vdW-DF gives Tl3InS4 (space group I422) (remark: doubtful: the cell and its end members may not have kept one structure) a TlS–InS mixing energy (I4/mcm endmembers as reference) of 98.49 meV/atom.

LDA gives TlInS2 (space group I222) (remark: doubtful: it includes the strain energy of another functional's geometry) a TlS–InS mixing energy (I4/mcm endmembers as reference) of 0.944 meV/atom.